First-principles data

Within HSE06, the (Ga_{Ge} + Ga_{Ge}) complex in diamond-cubic Ge (Fd-3m) (N↑ − N↓ equivalent to 1 μB at q = -1 and 0 μB at q = -2) (remark: the pair isn't bound at some charges) is found to have a transition level above valence band (-1/-2) of 0.22 eV and a transition level below conduction band (-1/-2) of 0.57 eV.

The (Ta_{Zr} + Y_{Zr}) complex in monoclinic ZrO₂ (P2₁/c) (lowest formation energy configuration for each q) was studied in DD-r2SCAN (remark: not checked against measurements), where its transition level above valence band (+1/0) equals 0.77 eV, its pressure coefficient of the transition level's height above the valence band (+1/0) equals 1 meV/GPa and its pressure coefficient of the transition level's depth below the conduction band (+1/0) equals 1 meV/GPa.

Within DD-r2SCAN, the (Hf_{Ge} + N_{O}) complex in α-quartz GeO₂ (lowest formation energy configuration for each q) (remark: the pair may not be bound; its two charges lie on unlike sites or axes; not checked against measurements) is found to have a transition level above valence band (0/-1) of 5.05 eV, a pressure coefficient of the transition level's height above the valence band (0/-1) of 2 meV/GPa and a pressure coefficient of the transition level's depth below the conduction band (0/-1) of 45 meV/GPa.

a single Rh impurity atom in glassy SiO₂ with 1 OH group to 6 Si (energetically preferred site of each cell, arithmetic mean over cells) was studied in r2SCAN+rVV10 on r2SCAN geometries (remark: not checked against measurements; the glass is a bond-switching model; inside a band), where its transition level above valence band (+3/+2) equals -1.12 eV.

The Ru_{Cd} defect in zinc-blende CdTe (F-43m) (N↑ − N↓ equivalent to 4 μB at q = 0 and 3 μB at q = -1) was studied in HSE06, where its transition level above valence band (0/-1) equals 1.13 eV and its transition level below conduction band (0/-1) equals 0.38 eV.

Within DD-r2SCAN, the (Zn_{Ga} + Zn_{Ga}) complex in monoclinic Ga₂O₃ (lowest formation energy configuration for each q) (remark: the pair may not be bound; its two charges lie on unlike sites or axes; not checked against measurements) is found to have a transition level above valence band (-1/-2) of 2.50 eV, a pressure coefficient of the transition level's height above the valence band (-1/-2) of -3 meV/GPa and a pressure coefficient of the transition level's depth below the conduction band (-1/-2) of 48 meV/GPa.

Within r2SCAN, the (N_{O} + Na_{Zn}) complex in wurtzite ZnO (P6₃mc) (lowest formation energy configuration for each q) (remark: its two charges lie on unlike sites or axes; not checked against measurements) is found to have a transition level above valence band (+2/-1) of 0.05 eV, a pressure coefficient of the transition level's height above the valence band (+2/-1) of -41 meV/GPa and a pressure coefficient of the transition level's depth below the conduction band (+2/-1) of 51 meV/GPa.

Si on C's site next to a vacancy of C in C (Fd-3m) (net spin 1 μB at charge -1 and 0 μB at charge -2) was studied in HSE06, where its transition level above valence band (-1/-2) equals 2.27 eV and its transition level below conduction band (-1/-2) equals 3.02 eV.

Within rev-vdW-DF2, free-standing single layer of 1T-SnS₂ with one adsorbed hafnium atom (remark: depends on the cell's size; the adatom has sunk in, nearly as a split interstitial; a carrier spreads over the cell; the same atoms are lower as another defect; such values missed their lab check) is found to have a transition level above valence band (+1/0) of 0.99 eV, a transition level below conduction band (+1/0) of 0.49 eV and a transition level relative to the vacuum level (+1/0) of -5.95 eV.

A vanadium atom occupying an aluminum lattice site in alpha-Al₂O₃ (R-3c) (lowest formation energy configuration for each q) was studied in HSE06 (remark: not checked against measurements), where its transition level above valence band (+1/0) equals 2.69 eV, its pressure coefficient of the transition level's height above the valence band (+1/0) equals 8 meV/GPa and its pressure coefficient of the transition level's depth below the conduction band (+1/0) equals 43 meV/GPa.

Experiment gives GaAs (F-43m) a defect level above the valence band of 0.2 eV (for Ni, acceptor, Ni2+/Ni3+ level, Ga site, Hall effect and photoionization). Ni on Ga's site in zinc-blende GaAs (F-43m) (in its lowest form at each charge) was studied in HSE06, where its transition level above valence band (-1/-2) equals 1.26 eV, its pressure coefficient of the transition level's height above the valence band (-1/-2) equals 1 meV/GPa and its pressure coefficient of the transition level's depth below the conduction band (-1/-2) equals 116 meV/GPa.

Within r2SCAN with HSE06 band edges, the Pb_{Zn} defect in sphalerite (ZnS) (remark: spin-orbit coupling matters here, and is left out; the host's gap may be too narrow) is found to have a transition level above valence band (+2/+1) of 0.55 eV, a transition level below conduction band (+2/+1) of 2.82 eV, a transition level above valence band (+1/0) of 1.18 eV and a transition level below conduction band (+1/0) of 2.19 eV.

Within HSE06, the Bᵢ defect in quartz (SiO₂) (P3₂21) (net spin moment: 0 μB for charge +1, 1 μB for charge 0, metastable defect configuration for charge 0) (remark: one charge is never the lowest (negative U)) is found to have a transition level above valence band (+1/0) of 6.65 eV and a transition level below conduction band (+1/0) of 1.18 eV.

Within DD-r2SCAN, the Re_{Al} defect in 2H-AlN (net spin moment: 0 μB for charge 0, 1 μB for charge -1, metastable defect configuration for charge -1) is found to have a transition level above valence band (0/-1) of 5.09 eV and a transition level below conduction band (0/-1) of 1.56 eV.

Within HSE06, the Pt_{Ga} defect in ordered Ga₀.₂₅Al₀.₇₅P (P-43m) (ordered alloy) (remark: spin-orbit coupling matters here, and is left out; less sure for a partly filled d or f shell) is found to have a transition level above valence band (+1/0) of 0.59 eV, a transition level below conduction band (+1/0) of 1.71 eV, a transition level above valence band (0/-1) of 1.28 eV, a transition level below conduction band (0/-1) of 1.03 eV, a transition level above valence band (-1/-2) of 1.84 eV and a transition level below conduction band (-1/-2) of 0.46 eV.

Within HSE06, the (Mg_{Ga} + Mn_{Ga}) complex in wurtzite GaN (lowest formation energy configuration for each q) (remark: not checked against measurements) is found to have a transition level above valence band (0/-1) of 1.35 eV, a pressure coefficient of the transition level's height above the valence band (0/-1) of 14 meV/GPa and a pressure coefficient of the transition level's depth below the conduction band (0/-1) of 24 meV/GPa.

The Ptᵢ defect in ordered In₀.₁₂₅Al₀.₈₇₅N (Cm) (ordered alloy) was studied in DD-RSH-CAM (remark: a lower state may be missing; spin-orbit coupling matters here, and is left out; less sure for a partly filled d or f shell; this method missed its lab check), where its transition level above valence band (+1/0) equals 1.84 eV and its transition level below conduction band (+1/0) equals 3.37 eV.

The Be_{Zr} defect in ordered Hf₀.₅Zr₀.₅O₂ (P-1) (ordered alloy) was studied in r2SCAN with HSE06 band edges (remark: the host's gap may be too narrow; the carriers probably lie mostly on the host's atoms), where its transition level above valence band (+2/+1) equals 0.73 eV and its transition level below conduction band (+2/+1) equals 4.65 eV.

The B_{Se} defect in rhombohedral Bi₂Se₃ (Wyckoff 3a site, 6-fold coordinated by Bi, mean neighbour distance 3.07 Å) was studied in HSE06 (remark: spin-orbit coupling matters here, and is left out; a charge may not be stable; this method missed its lab check), where its transition level above valence band (+3/-3) equals 0.81 eV and its transition level below conduction band (+3/-3) equals 0.03 eV.

Within r2SCAN with HSE06 band edges, the Mnᵢ defect in zinc-blende ZnSe (remark: a lower state may be missing; less sure for a partly filled d or f shell; the host's gap may be too narrow) is found to have a transition level above valence band (+2/+1) of 1.80 eV and a transition level below conduction band (+2/+1) of 0.62 eV.

The Pt_{Al} defect in ordered In₀.₅Al₀.₅P (P-4m2) was studied in G0W0 from r2SCAN + r2SCAN relaxation energies (remark: spin-orbit coupling matters here, and is left out; less sure for a partly filled d or f shell; a charge may not be stable; not converged with the cell's size; not checked against measurements), where its transition level above valence band (+2/+1) equals 0.03 eV.

Within HSE06, the Ag_{Mg} defect in ordered Mg₀.₁₂₅Zn₀.₈₇₅Se (F-43m) (ordered alloy) (remark: less sure for a partly filled d or f shell; a lower state may be missing; a charge may not be stable; the host's gap may be too narrow) is found to have a transition level above valence band (+1/0) of 0.07 eV and a transition level below conduction band (+1/0) of 2.43 eV.

An erbium-for-tin substitution in cassiterite (SnO2) was studied in DD-RSH-CAM (remark: the carriers may be the host's own; a charge may not be stable; the host's gap may be too wide; this method missed its lab check; 4f levels left out), where its transition level above valence band (+1/0) equals 1.47 eV and its transition level below conduction band (+1/0) equals 2.67 eV.

Within DD-RSH-CAM, the Si_{As} defect in ordered Ga₀.₈₇₅Al₀.₁₂₅As (F-43m) (ordered alloy, 16e Wyckoff site, 4-fold Ga coordination, average bond length 2.46 Å) (remark: spin-orbit coupling matters here, and is left out; may be too deep; this method missed its lab check) is found to have a transition level above valence band (0/-1) of 0.20 eV and a transition level below conduction band (0/-1) of 1.51 eV.

The Re_{Al} defect in ordered In₀.₂₅Al₀.₇₅P (P-43m) (ordered alloy) was studied in G0W0 from r2SCAN + r2SCAN relaxation energies (remark: spin-orbit coupling matters here, and is left out; less sure for a partly filled d or f shell; the host's gap may be too narrow; not converged with the cell's size; not checked against measurements), where its transition level above valence band (+1/0) equals 1.13 eV and its transition level above valence band (0/-1) equals 2.22 eV.

Within r2SCAN, the (Si_{Ga} + V_{Ga}) complex in 3C-GaP (lowest formation energy configuration for each q) (remark: the spin is unsure; not checked against measurements) is found to have a transition level above valence band (0/-1) of 0.40 eV, a pressure coefficient of the transition level's height above the valence band (0/-1) of -13 meV/GPa and a pressure coefficient of the transition level's depth below the conduction band (0/-1) of -6 meV/GPa.

Within DD-RSH-CAM, the Crᵢ defect in rhombohedral YOF (remark: a lower state may be missing; less sure for a partly filled d or f shell; a charge may not be stable; an unsure finite-size correction; the carriers may be the host's own; the host's gap may be too wide; this method missed its lab check) is found to have a transition level above valence band (+5/+4) of 0.17 eV and a transition level below conduction band (+5/+4) of 8.35 eV.

an extra Ga atom in amorphous Zn2SiO4 (mean over cells' lowest sites) was studied in HSE06 on r2SCAN geometries (remark: not checked against measurements; a learned potential made the glass; a charge between them is left out, as it didn't stay on the guest), where its transition level above valence band (+3/+1) equals 2.73 eV.

The (Al_{Si} + Oᵢ) complex in diamond cubic Si (N↑ − N↓ equivalent to 0 μB at q = +1 and 1 μB at q = 0) was studied in DD-r2SCAN (remark: one charge is never the lowest (negative U)), where its transition level above valence band (+1/0) equals 0.14 eV and its transition level below conduction band (+1/0) equals 1.00 eV.

Within r2SCAN, the Mn_{Ti} defect in tetragonal TiSrO₃ (I4/mcm) (N↑ − N↓ equivalent to 3 μB at q = 0 and 4 μB at q = -1) (remark: depends on the cell's size; may include a distortion of the host itself; this method missed its lab check) is found to have a transition level above valence band (0/-1) of 2.07 eV and a transition level below conduction band (0/-1) of 0.23 eV.

Within r2SCAN+rVV10, As on Se's site in free-standing monolayer 1T-SnSe2 (remark: the same atoms are lower as another defect; one charge is never the lowest in HSE06 (negative U); such values missed their lab check) is found to have a transition level above valence band (+1/0) of 0.66 eV, a transition level below conduction band (+1/0) of 0.45 eV and a transition level relative to the vacuum level (+1/0) of -5.68 eV.

The (S_{O} + V_{O}) complex in monoclinic HfO₂ (P2₁/c) (3-fold Hf-coordinated O site (mean distance 2.08 Å) and 3-fold Hf-coordinated O site (mean distance 2.08 Å), total magnetic moment 1 μB for q = -1 and 0 μB for q = -2) was studied in HSE06 (remark: it has rearranged away from the named sites; one charge is never the lowest (negative U)), where its transition level above valence band (-1/-2) equals 5.37 eV and its transition level below conduction band (-1/-2) equals 0.35 eV.